First-principles data

* BiCoLa4Sn [Cmcm, #63]: DFT-r2SCAN maximum ρλ over the transport axes 73.6 ×10⁻¹⁶ Ω m²
* As4Mg3Pd7 [C2/m, #12]: DFT-r2SCAN C_abs/V of a small sphere in water (400–700 nm) 19 μm²/μm³, C_abs/V of a small sphere in water (700–1350 nm) 5.8 μm²/μm³
* La2CuIn7 [P4mm]: DFT-r2SCAN real part of the dielectric function at 633 nm -5.0, imaginary relative permittivity (2nk) at 633 nm 28
* As3Ba2Zn2 [C2/m, #12]: r²SCAN+rVV10 shifted to the HSE06 gap long-wavelength refractive index 3.38, high-frequency dielectric constant 11.4, refractive index n (λ = 589 nm) 3.83, zero-frequency electronic birefringence Δn(0) 0.171, Δn at 589 nm 0.341, absorption threshold for vertical transitions at α = 1 μm⁻¹ 1.04 eV
* Y8GeBi3Te4 [R-3m]: r²SCAN+rVV10 CIE L* 66, CIELAB a* -2, colour coordinate b* 3, metric chroma C*ab 4
* EuFeO5Sr2 [Fmmm, #69]: r²SCAN+U shifted to the HSE06 gap a-axis refractive index at 589 nm 2.71, refractive index along the b axis at 589 nm 2.42, refractive index n in the crystallographic c direction at λ = 589 nm 2.26
* GaMgNd [P-62m, #189]: DFT-r2SCAN shear modulus μ 43.9 GPa, modulus of elasticity in tension 106 GPa, negative ratio of transverse to axial strain 0.20, calculated density 5.45 g/cm³, modulus of hydrostatic compression 59.0 GPa, AU 0.36
* La5As4S [Immm]: r²SCAN+rVV10 hyperbolic bandwidth 0.00 eV, interband ε2 averaged over 800–2500 nm 0.75
* Mg4Ag3 [R-3]: DFT-r2SCAN ε2^inter(0.5 eV) 34, ε2^inter(0.75 eV) 17, ε2^inter(1 eV) 10, ε2^inter(1.25 eV) 12, ε2^inter(1.5 eV) 16, ε2^inter(2 eV) 26
* Co2GeLaN [Cmcm, #63]: DFT-r2SCAN C11 214 GPa, C12 82.6 GPa, C13 108 GPa, C22 240 GPa, C23 52.5 GPa, C33 216 GPa
* Ag4F7Zn [C2/m, #12]: DFT-r2SCAN ⟨V_Bader⟩(Ag) 16.9 Å3, ⟨V_Bader⟩(Zn) 8.0 Å3, ⟨V_Bader⟩(F) 12.1 Å3
* BiSc(BO3)2 [R-3]: DFT-r2SCAN mh (∥ ab) 1.8 mₑ, c-axis hole effective mass 3.5 mₑ
* AgCa6Ga [I4/mmm, #139]: DFT-r2SCAN hyperbolic bandwidth 0.00 eV, interband ε2 averaged over 800–2500 nm 27
* LaPt2Si2 [P21/c, #14]: DFT-r2SCAN Si 3p electron count per atom (filled states) 2.8, barycentre of the filled part of the Si 3p band referenced to the Fermi energy -3.90 eV
* AgCrP2S6 [P2/c]: r²SCAN+rVV10 bulk modulus B 32 GPa
* AsCaMnO5 [P212121, #19]: r²SCAN+U calculated bandgap energy 1.55 eV
* CaNiAl [Pbcm]: DFT-r2SCAN maximum ρλ over the transport axes 41.8 ×10⁻¹⁶ Ω m²
* AlMg3Pd6 [P21/m, #11]: DFT-r2SCAN DOS at the Fermi level 0.30 per eV per atom
* CScSnTi [P-3m1, #164]: DFT-r2SCAN CIE L* 77, CIELAB a* -2, colour coordinate b* 7, metric chroma C*ab 7
* PoS2Y2 [P-3m1, #164]: r²SCAN+rVV10 electron band mass 0.60 mₑ
* BrCl3Cs2Sr [Immm, #71]: r²SCAN+rVV10 electron band mass 0.45 mₑ
* Sr2CoO4 [I4/mmm]: r²SCAN+U nearest-neighbour bond length d(Co–O) 1.89 Å, nearest-neighbour bond length d(Sr–O) 2.51 Å
* Ir5NbTi6 [Cmmm, #65]: DFT-r2SCAN hyperbolic bandwidth 0.00 eV, interband ε2 averaged over 800–2500 nm 40
* Cs3ErTe6Y2 [C2/m, #12]: r²SCAN+rVV10 formation energy -1.66 eV/atom